First-principles data

Ga2AlB2As5 (Cm), Cm order with 50% unlike pairs by HSE (remark: doubtful: it includes the strain energy of another functional's geometry) -> E_rel (reference: Cm ordering, 42% unlike pairs) -0.202 meV/atom
Si3GeC4 (P3m1) by GGA-PBEsol -> E_rel (reference: Cm ordering, 42% unlike pairs) 4.331 meV/atom
PbIn2HgI3Cl (P1), P1 ordered phase, 40% dissimilar pairs by HSE (remark: doubtful: it includes the strain energy of another functional's geometry) -> E_rel (reference: Cm ordering, 42% unlike pairs) 1.692 meV/atom
Pb8S5Se3 (C2/m), C2/m order with 46% unlike pairs by WC (remark: doubtful: it includes the strain energy of another functional's geometry) -> E_rel (reference: Cm ordering, 42% unlike pairs) -1.006 meV/atom